DFT results

crystal; symmetry; case; method; electron affinity [eV]
Hf2TiS4Se2; -; neutral Se-on-S antisite (next to 2 Hf and 1 Ti) in a sheet, 27-atom cell; LDA; 5.71
InSb2Se(010) slab; No. 2; slab thickness = 14.0 Å; BLYP; 3.60
ClIRb(100) slab; No. 2; slab thickness = 9.1 Å; r²SCAN; 3.40
AuFrSe(100) slab; No. 63; slab thickness = 10.9 Å; r²SCAN; 2.18